Calculated properties

Q: What does GAM give for Sc$_2$GeTe (No. 166) (remark: doubtful: it includes the strain energy of another functional's geometry)?
A: The formation enthalpy is -0.46 eV atom⁻¹.

Task: estimate the WC result for Na$_2$SrSe$_2$ (No. 164) (remark: doubtful: it includes the strain energy of another functional's geometry).
Answer: formation enthalpy -1.54 eV atom⁻¹

Q: What does PBEsol give for CuHg$_2$GaSe$_2$S$_2$ (No. 8) ((2,2) superlattice)?
A: The formation enthalpy is -0.36 eV atom⁻¹.

Q: What does SCAN+rVV10 give for MoTeSeF (P2/m) (1 + 1 superlattice) (remark: doubtful: it includes the strain energy of another functional's geometry)?
A: The formation enthalpy is -0.72 eV atom⁻¹.